Computed values

Crystal & Space group & System & Functional & Result \\
\hline
Nb9VO25 & No. 82 & (100) face, top layer half a layer of O, then NbO2 & r²SCAN & energy of occupied surface states above the valence band maximum 0.12 eV; mean in-plane tensile surface stress 2.6 N/m \\
β-Na2ThF6 & - & (01-11) face, top layer half a layer of F, then F and F & r²SCAN & energy of occupied surface states above the valence band maximum 0.64 eV; mean in-plane tensile surface stress 0.1 N/m \\
NaH2AsO4·H2O & No. 11 & (10-1) face, top layer O, then H and H & r²SCAN+rVV10 & energy of occupied surface states above the valence band maximum 0.53 eV; mean in-plane tensile surface stress 0.4 N/m \\
Ba2SrIn2O6 & I4/mmm & (103) surface, ending in Ba over O & r²SCAN & energy of occupied surface states above the valence band maximum 0.21 eV; E_CBM − ESS (lowest unoccupied surface state) 0.59 eV; mean in-plane tensile surface stress 0.7 N/m \\
BiScO4 & P2/c & (010) surface, ending in 2 O over Sc & r²SCAN & energy of occupied surface states above the valence band maximum 0.16 eV; mean in-plane tensile surface stress 1.3 N/m \\
Ba9La2S12 & No. 12 & (110) face, top layer S, then Ba, S, Ba, S and Ba & r²SCAN+rVV10 & energy of occupied surface states above the valence band maximum 0.34 eV; mean in-plane tensile surface stress 0.2 N/m \\
wurtzite-derived BeSiN2 & - & (010) face, top layer BeSiN2, then BeSiN2 & r²SCAN & energy of occupied surface states above the valence band maximum 0.43 eV; E_CBM − ESS (lowest unoccupied surface state) 1.17 eV; mean in-plane tensile surface stress -1.1 N/m \\
Ca3Si2O7 & No. 14 & (10-1) face, top layer O, then O, Ca and SiO & r²SCAN & energy of occupied surface states above the valence band maximum 0.61 eV; E_CBM − ESS (lowest unoccupied surface state) 0.27 eV; mean in-plane tensile surface stress 0.3 N/m \\
LaY3O6 & Ia-3 & (111) surface, ending in 3 O over 6 O & r²SCAN & energy of occupied surface states above the valence band maximum 0.39 eV; E_CBM − ESS (lowest unoccupied surface state) 0.64 eV; mean in-plane tensile surface stress 0.8 N/m \\
CsPO2S & P-1 & (100) surface, ending in O over CsS & r²SCAN+rVV10 & energy of occupied surface states above the valence band maximum 0.14 eV; mean in-plane tensile surface stress 0.2 N/m \\
CuIrSiS4 & No. 74 & (110) face, top layer half a layer of Cu, then 2 S & r²SCAN & energy of occupied surface states above the valence band maximum 0.26 eV; mean in-plane tensile surface stress 0.3 N/m \\
Ba7B4S13 & No. 15 & (110) face, top layer half a layer of Ba2S2, then S & r²SCAN+rVV10 & energy of occupied surface states above the valence band maximum 0.84 eV; mean in-plane tensile surface stress -0.1 N/m \\